Computed values

| Compound | Space group | Theory | R(450 nm) [%] | R(550 nm) [%] | R(633 nm) [%] | R(650 nm) [%] |
|---|---|---|---|---|---|---|
| tetragonal Sc5Mg4Hf | P4/mmm | DFT (r2SCAN) | 53 | 54 | 57 | 57 |
| hexagonal CaYCuAs2 | P63mc | DFT (r2SCAN) | 38 | 53 | 51 | 51 |
| orthorhombic CaAuIn4 | Pmma | DFT (r2SCAN) | 72 | 72 | 69 | 69 |
| In8As | I4/mmm | DFT (r2SCAN) | 81 | 84 | 83 | 83 |
| ScAu8Zn4 | I4/mmm | DFT (r2SCAN) | 65 | 67 | 74 | 75 |
| monoclinic CaLa2Ni4In2 | C2/m | DFT (r2SCAN) | 52 | 54 | 54 | 54 |
| PdGe2Te4 | R-3m | r²SCAN+rVV10 | 54 | 50 | 56 | 57 |
| orthorhombic HoNiAl4 | Cmcm | DFT (r2SCAN) | 58 | 57 | 56 | 57 |
| tetragonal MgRuGe4 | I4/mcm | DFT (r2SCAN) | 57 | 55 | 58 | 58 |
| monoclinic AuIn6Bi2 | P2/m | r²SCAN+rVV10 | 68 | 68 | 69 | 69 |
| monoclinic CaRuAl11 | C2/m | DFT (r2SCAN) | 69 | 69 | 70 | 70 |
| Ta2Se2S | P21/m | DFT (r2SCAN) | 35 | 36 | 34 | 33 |
| Ba12In3O4 | Im-3 | r²SCAN+rVV10 | 39 | 39 | 37 | 38 |
| orthorhombic ZrZn4 | Imma | DFT (r2SCAN) | 45 | 55 | 56 | 56 |
| hexagonal ScPtP | P-6m2 | DFT (r2SCAN) | 43 | 42 | 40 | 42 |
| tetragonal HfPt5Si | P4/mmm | DFT (r2SCAN) | 62 | 56 | 59 | 59 |
| hexagonal Sc3Ru2PdIn3 | P-62m | DFT (r2SCAN) | 52 | 49 | 50 | 50 |
| MgZrCdTl | Pmmm | DFT (r2SCAN) | 51 | 51 | 51 | 51 |
| monoclinic Ca3Zn2In4 | C2/m | DFT (r2SCAN) | 53 | 61 | 67 | 67 |
| trigonal Ba3Pd2Ag2Zn4 | P-3m1 | DFT (r2SCAN) | 55 | 57 | 58 | 59 |
| orthorhombic FeNi | Pmmn | DFT (r2SCAN) | 61 | 60 | 61 | 61 |
| orthorhombic Ti2AgAu | Pmma | DFT (r2SCAN) | 45 | 62 | 64 | 64 |
| monoclinic Ba3Sn2Bi2 | C2/m | r²SCAN+rVV10 | 42 | 44 | 41 | 41 |
| cubic SrIn7 | Fm-3m | DFT (r2SCAN) | 84 | 86 | 87 | 87 |
| cubic Ra2EuWO6 | Fm-3m | DFT (r2SCAN) | 13 | 11 | 9 | 8 |
| tetragonal NdRu2Ge2 | I4/mmm | DFT (r2SCAN) | 40 | 45 | 49 | 49 |
| monoclinic Ba3Cu4Zn2 | C2/m | DFT (r2SCAN) | 54 | 59 | 61 | 62 |
| orthorhombic MgZr3PdPt2In2 | Amm2 | DFT (r2SCAN) | 50 | 57 | 59 | 60 |
| orthorhombic SrPd4P2 | Cmmm | DFT (r2SCAN) | 44 | 50 | 52 | 53 |
| Sc5SnTe5 | C2/m | r²SCAN+rVV10 | 39 | 38 | 37 | 37 |
| Sr2PdPt4Sn3 | P-4m2 | DFT (r2SCAN) | 47 | 52 | 59 | 57 |
| monoclinic Pd8AlSe2 | C2/m | DFT (r2SCAN) | 48 | 55 | 59 | 59 |